Compound & Case & Theory & Remark & Binding energy (positive if they attract) (Ta_Hf(0) + N_i(-3) → Ta_Hf–N_i(-3)) [eV] & Binding energy (positive if they attract) (Ta_Hf(-1) + N_i(-3) → Ta_Hf–N_i(-4)) [eV] \\
\hline
monoclinic hafnia & Ta–N defect pair ($\mathrm{Ta_{Hf}}$–$\mathrm{N_{i}}$) & PBE0 & Ta_Hf–N_i can rearrange into a lower defect; N_i(-3) can rearrange into a lower defect; the host may rearrange around N_i(-3); N_i can rearrange into a lower defect & 0.36 & -0.12 \\